According to r2SCAN+rVV10, the reaction O-Zr(NMe2)3* + H2O → O-Zr(NMe2)2(OH)* + HNMe2 (co-reactant's ligand exchange; following O-H* + Zr(NMe2)4 → O-Zr(NMe2)3* + HNMe2; the grafted Zr is bonded to one O and one OH of the surface) on α-cristobalite SiO2(101) with 4.9 single Si-OH groups per nm² (periodic surface cell, 1.63 nm²) (remark: other bonds change too; the starting surface has a lower form) has a lower bound on the size of the imaginary frequency along the reaction coordinate at the TS of 692 cm^-1.